First-principles data

triclinic gadolinium titanium oxide (Gd7Ti8O26) (P1, no. 1) by r2SCAN+U → magnetic moment per atom 0.2 μB/atom